First-principles data

monoclinic ZrO$_2$, Zr interstitial, charge +1, spin 1/2, about C1 symmetry, nucleus: Zr with 7 O at 2.06 to 2.33 Å and 1 Zr at 2.57 Å, 2.57 Å from the atom with the most spin by PBEsol on HSE06 geometries (remark: hardly checked against measurements for such a metal; the orbital term is left out, and may be large; the isotropic part lacks core polarization) => ⁹¹Zr anisotropic hyperfine coupling constant b (A∥ = a + 2b) 2.56 MHz